Calculated properties

- reaction Ru(tmm)(CO)3* → Ru(CH2C(CH)CH2)(CO)3* + H* on Ru(0001) precovered with 7.5 H per nm², 1.59 nm² cell, tmm: trimethylenemethane: r2SCAN+rVV10//rev-vdW-DF2 (remark: the same calculation in rev-vdW-DF2 missed its lab check on clean surfaces' barriers) energy of the transition state relative to the gas-phase reactant -3.37 eV, energy of the transition state less that on the clean surface, both relative to the gas 0.24 eV